Crystal; System; Theory; Excess energy per unit surface area vs. the bulk and free H2 molecules [J m⁻²]
(10-11) 2H-silicon surface; hydrogen-terminated film, 10.3 Å thick; r²SCAN; 0.320